DFT results

When Rh3IrPt4 [I4/mmm] is calculated with r2SCAN, the mean Bader charge (Rh) is 0.19 e, the mean Bader charge (Ir) is 0.06 e and the mean Bader charge (Pt) is -0.16 e.
When C12H18N2O2 [P21/c] is calculated with r2SCAN+rVV10, the energy above hull is 110 meV/atom, the cohesive energy is 4.65 eV/atom and the density is 1.46 g/cm³.
When CaGa5 [I4/mmm] is calculated with r2SCAN, the reflectance (450 nm) is 61 %, the reflectance (550 nm) is 61 %, the reflectance (633 nm) is 60 % and the reflectance (650 nm) is 60 %.
When ThPa2Pu3P6 [C2/m] is calculated with r2SCAN, the formation energy is -1.6 eV/atom.
When K2CdZrSe4 [P2/m] is calculated with r2SCAN, the r2SCAN gap without the coupling is 0.82 eV.
We ran r2SCAN on Ag5Sb4 [I4/mmm] and found that its colour CIELAB (L*) is 83, its colour CIELAB (a*) is 3, its colour CIELAB (b*) is 0.00 and its colour CIELAB (C*) is 3.
We ran r2SCAN+U on Ba4CaCu2V4F28 [C2] and found that its formation energy is -3.4 eV/atom.
When C16H18Cu3N2O18P4 [P-1] is calculated with r2SCAN+rVV10 shifted to the HSE06 gap, the refractive index at 589 nm (at 36° from a) is 1.56, the refractive index at 589 nm (at 46° from c) is 1.74 and the refractive index at 589 nm (at 51° from b) is 1.85.
When Ca2Cu5Zn5 [Pmmm] is calculated with r2SCAN, the states at the Fermi level per eV per atom of its element (Ca 3d) is 0.50, the states at the Fermi level per eV per atom of its element (Cu 3d) is 0.083 and the states at the Fermi level per eV per atom of its element (Zn 3d) is 0.008.
We ran r2SCAN on Pt6Cu5Ge [Cmmm] and found that its interband ε2 (0.5 eV) is 47, its interband ε2 (0.75 eV) is 36, its interband ε2 (1 eV) is 26, its interband ε2 (1.25 eV) is 22, its interband ε2 (1.5 eV) is 20 and its interband ε2 (2 eV) is 19.
We ran r2SCAN+rVV10 on Tl3Pu2HfS6 [C2/m] and found that its nearest neighbours (Hf–S) is 2.57 Å, its nearest neighbours (Pu–S) is 2.79 Å and its nearest neighbours (Tl–S) is 3.16 Å.
When Ta3Ru4Zn [Pmmm] is calculated with r2SCAN, the states at the Fermi level is 0.36 per eV per atom.